monoclinic HfO2 (space group P21/c), vacancy of Hf next to interstitial H / HSE (remark: the host may rearrange around v_Hf–H_i(0)) / total magnetisation (charge state 0): 1 μB